When LaHTe (P-6m2, No. 187) is calculated with HSE06, the computed minimum direct energy gap is 2.89 eV.